Fe2SiO4 (Fddd) by r²SCAN (remark: not an altermagnet) => current spin polarization along the optimal direction 0.00 %, largest altermagnetic band splitting 0.00 eV, avg. altermagnetic splitting ΔE_avg 0.000 eV
TiTcO4 (Pnc2) by r²SCAN (remark: not an altermagnet) => current spin polarization along the optimal direction 0.00 %, largest altermagnetic band splitting 0.00 eV, avg. altermagnetic splitting ΔE_avg 0.000 eV
ScMo(BO3)2 (C2/c) by r²SCAN (remark: not an altermagnet) => current spin polarization along the optimal direction 0.00 %, largest altermagnetic band splitting 0.00 eV, avg. altermagnetic splitting ΔE_avg 0.000 eV
BaMnO2 (Imma) by r²SCAN (remark: not an altermagnet) => current spin polarization along the optimal direction 0.00 %, largest altermagnetic band splitting 0.00 eV, avg. altermagnetic splitting ΔE_avg 0.000 eV